First-principles data

When MgSr3Ba4Ge4 (Pm) is calculated with PET-OMat-S (machine-learned potential), the Hill-averaged shear modulus G_H is 15.09 GPa, the polycrystalline Young's modulus (Hill) is 37.77 GPa, the ν_H is 0.251, the longitudinal wave speed c_L in a polycrystal is 3.199 km/s, the polycrystalline transverse sound velocity is 1.843 km/s and the Debye temperature from elastic constants is 186.1 K.
We ran MACE-MPA-0 (machine-learned potential) on MnPt4Ru5 (P4/mmm) (remark: not the ground state) and found that its Hill-averaged shear modulus G_H is 142.0 GPa, its polycrystalline Young's modulus (Hill) is 363.8 GPa, its elastic tensor component C11 is 461.6 GPa, its elastic tensor component C12 is 142.4 GPa, its elastic tensor component C13 is 218.1 GPa and its elastic tensor component C33 is 413.6 GPa.
We ran PET-MAD-S 1.6 (machine-learned potential) on Ca2HfZrSb4 (P2/m) and found that its Hill-averaged shear modulus G_H is 31.59 GPa, its polycrystalline Young's modulus (Hill) is 79.91 GPa, its ν_H is 0.265, its longitudinal wave speed c_L in a polycrystal is 3.985 km/s, its polycrystalline transverse sound velocity is 2.254 km/s and its Debye temperature from elastic constants is 245.9 K.
We ran PET-OMat-S (machine-learned potential) on Ba2CrNbO6 (Fm-3m) (remark: not the ground state) and found that its Hill-averaged shear modulus G_H is 94.22 GPa, its polycrystalline Young's modulus (Hill) is 233.8 GPa, its elastic tensor component C11 is 268.7 GPa, its elastic tensor component C12 is 90.76 GPa, its elastic tensor component C44 is 97.89 GPa and its ν_H is 0.240.
We ran PET-MAD-S 1.6 (machine-learned potential) on ordered Rb0.5K0.5AgTe (P-3m1) and found that its Hill-averaged shear modulus G_H is 16.24 GPa, its polycrystalline Young's modulus (Hill) is 40.55 GPa, its elastic tensor component C11 is 71.46 GPa, its elastic tensor component C12 is 30.65 GPa, its elastic tensor component C13 is 10.83 GPa and its elastic tensor component C33 is 28.52 GPa.
We ran MACE-MPA-0 (machine-learned potential) on Zr3Se (Cmcm) and found that its Hill-averaged shear modulus G_H is 44.26 GPa, its polycrystalline Young's modulus (Hill) is 119.1 GPa, its ν_H is 0.346, its longitudinal wave speed c_L in a polycrystal is 5.152 km/s, its polycrystalline transverse sound velocity is 2.500 km/s and its Debye temperature from elastic constants is 304.8 K.
We ran MACE-MPA-0 (machine-learned potential) on AlNiCoTi (P4_222) and found that its Hill-averaged shear modulus G_H is 49.46 GPa, its polycrystalline Young's modulus (Hill) is 134.8 GPa, its elastic tensor component C11 is 188.8 GPa, its elastic tensor component C12 is 152.4 GPa, its elastic tensor component C13 is 147.8 GPa and its elastic tensor component C33 is 198.7 GPa.
When ordered Cd0.5Hg0.5BeS2 (I-42m) is calculated with PET-OMat-S (machine-learned potential), the Hill-averaged shear modulus G_H is 32.01 GPa, the polycrystalline Young's modulus (Hill) is 83.08 GPa, the elastic tensor component C11 is 93.35 GPa, the elastic tensor component C12 is 49.35 GPa, the elastic tensor component C13 is 55.84 GPa and the elastic tensor component C33 is 112.1 GPa.
When LiAu3La4 (Pmm2) (constrained to the La4Au3Zn lattice) is calculated with SevenNet-0 (machine-learned potential), the Hill-averaged shear modulus G_H is 7.81 GPa, the polycrystalline Young's modulus (Hill) is 22.32 GPa, the ν_H is 0.429, the longitudinal wave speed c_L in a polycrystal is 2.721 km/s, the polycrystalline transverse sound velocity is 0.958 km/s and the Debye temperature from elastic constants is 106.6 K.
When SrCaLa2CoTe2O12 (R3) is calculated with MACE-MPA-0 (machine-learned potential), the Hill-averaged shear modulus G_H is 49.30 GPa, the polycrystalline Young's modulus (Hill) is 128.5 GPa, the elastic tensor component C11 is 201.9 GPa, the elastic tensor component C12 is 98.89 GPa, the elastic tensor component C13 is 60.88 GPa and the elastic tensor component C33 is 154.4 GPa.
When Au2Mo2O7 (P-1) is calculated with SevenNet-0 (machine-learned potential), the Hill-averaged shear modulus G_H is 10.59 GPa, the polycrystalline Young's modulus (Hill) is 28.26 GPa, the ν_H is 0.335, the longitudinal wave speed c_L in a polycrystal is 2.553 km/s, the polycrystalline transverse sound velocity is 1.272 km/s and the Debye temperature from elastic constants is 168.3 K.
We ran PET-MAD-S 1.6+D3(BJ) (machine-learned potential) on ordered Cs2Mg0.5Cd0.5Si (C2/m) and found that its Hill-averaged shear modulus G_H is 7.87 GPa, its polycrystalline Young's modulus (Hill) is 20.00 GPa, its ν_H is 0.271, its longitudinal wave speed c_L in a polycrystal is 2.592 km/s, its polycrystalline transverse sound velocity is 1.453 km/s and its Debye temperature from elastic constants is 140.4 K.
When Pd3Zr (Pm-3m) (constrained to the YPd3 lattice) is calculated with rev-vdW-DF2 (remark: doubtful: differences from other cells or methods may come from unequal k-meshes, smearings or other settings), the Hill-averaged shear modulus G_H is 64.38 GPa, the polycrystalline Young's modulus (Hill) is 165.2 GPa, the elastic tensor component C11 is 196.0 GPa, the elastic tensor component C12 is 92.12 GPa and the elastic tensor component C44 is 74.33 GPa.
When BeZnSiGeAs4 (P1) is calculated with SevenNet-0+D3(BJ) (machine-learned potential), the Hill-averaged shear modulus G_H is 17.86 GPa, the polycrystalline Young's modulus (Hill) is 49.07 GPa, the Γ-point frequency of the computational cell's topmost phonon branch is 463.6 cm-1, the relative energy E_rel (reference: I-4 ordering) is 0.229 meV/atom, the ν_H is 0.374 and the longitudinal wave speed c_L in a polycrystal is 4.280 km/s.
We ran SevenNet-l3i5 (machine-learned potential) on Pt2Pd3Ni3 (Pmmm) (on the lattice of Fe2Pd3Ni3) and found that its Hill-averaged shear modulus G_H is 87.44 GPa, its polycrystalline Young's modulus (Hill) is 238.4 GPa, its ν_H is 0.363, its longitudinal wave speed c_L in a polycrystal is 5.365 km/s, its polycrystalline transverse sound velocity is 2.486 km/s and its Debye temperature from elastic constants is 354.6 K.
We ran PET-OMat-S+D3(BJ) (machine-learned potential) on Y2MgSe4 (I-4) and found that its Hill-averaged shear modulus G_H is 3.41 GPa, its polycrystalline Young's modulus (Hill) is 9.74 GPa, its elastic tensor component C11 is 23.41 GPa, its elastic tensor component C12 is 22.61 GPa, its elastic tensor component C13 is 19.48 GPa and its elastic tensor component C33 is 29.55 GPa.
We ran PET-MAD-S 1.6 (machine-learned potential) on SnSrCu2Se4 (I-42m) and found that its Hill-averaged shear modulus G_H is 5.75 GPa, its polycrystalline Young's modulus (Hill) is 16.32 GPa, its elastic tensor component C11 is 71.43 GPa, its elastic tensor component C12 is 63.97 GPa, its elastic tensor component C13 is 41.58 GPa and its elastic tensor component C33 is 28.55 GPa.
We ran EAM (force field) on Al6Cu2CoPt (P3m1) and found that its Hill-averaged shear modulus G_H is 11.73 GPa, its polycrystalline Young's modulus (Hill) is 33.69 GPa, its elastic tensor component C11 is 106.2 GPa, its elastic tensor component C12 is 97.94 GPa, its elastic tensor component C13 is 61.12 GPa and its elastic tensor component C33 is 133.6 GPa.
We ran PET-OMAD-S (machine-learned potential) on Tl2ScYTe4 (P2/m) and found that its Hill-averaged shear modulus G_H is 20.59 GPa, its polycrystalline Young's modulus (Hill) is 51.92 GPa, its ν_H is 0.261, its longitudinal wave speed c_L in a polycrystal is 3.028 km/s, its polycrystalline transverse sound velocity is 1.722 km/s and its Debye temperature from elastic constants is 180.5 K.
When TiNbMo2N4 (P-3m1) is calculated with MACE-MPA-0 (machine-learned potential), the Hill-averaged shear modulus G_H is 124.2 GPa, the polycrystalline Young's modulus (Hill) is 330.6 GPa, the elastic tensor component C11 is 551.1 GPa, the elastic tensor component C12 is 243.5 GPa, the elastic tensor component C13 is 220.3 GPa and the elastic tensor component C33 is 468.3 GPa.
When Al2Ba3Ge2 (Immm) is calculated with PET-MAD-S 1.6 (machine-learned potential), the Hill-averaged shear modulus G_H is 23.52 GPa, the polycrystalline Young's modulus (Hill) is 58.42 GPa, the ν_H is 0.242, the longitudinal wave speed c_L in a polycrystal is 3.901 km/s, the polycrystalline transverse sound velocity is 2.276 km/s and the Debye temperature from elastic constants is 236.9 K.
When Sn2MgPbTe4 (Cmmm) is calculated with MACE-MPA-0 (machine-learned potential), the Hill-averaged shear modulus G_H is 20.05 GPa, the polycrystalline Young's modulus (Hill) is 51.08 GPa, the ν_H is 0.274, the longitudinal wave speed c_L in a polycrystal is 3.179 km/s, the polycrystalline transverse sound velocity is 1.774 km/s and the Debye temperature from elastic constants is 185.4 K.
We ran SevenNet-0 (machine-learned potential) on Pd2Co5 (C2/m) and found that its Hill-averaged shear modulus G_H is 36.59 GPa, its polycrystalline Young's modulus (Hill) is 102.2 GPa, its ν_H is 0.396, its longitudinal wave speed c_L in a polycrystal is 4.678 km/s, its polycrystalline transverse sound velocity is 1.942 km/s and its Debye temperature from elastic constants is 282.6 K.
We ran PET-OMat-S (machine-learned potential) on RuNbSc (Pmmm) and found that its Hill-averaged shear modulus G_H is 66.14 GPa, its polycrystalline Young's modulus (Hill) is 172.2 GPa, its ν_H is 0.302, its longitudinal wave speed c_L in a polycrystal is 5.553 km/s, its polycrystalline transverse sound velocity is 2.958 km/s and its Debye temperature from elastic constants is 379.0 K.